Calculated properties

* orthorhombic Co₂FeO₄ (Imma): r2SCAN+U (remark: without LO-TO splitting) highest optical phonon frequency at Γ 682 cm-1
* orthorhombic K₂HI (Pnma): r2SCAN+rVV10 (remark: without LO-TO splitting) highest optical phonon frequency at Γ 711 cm-1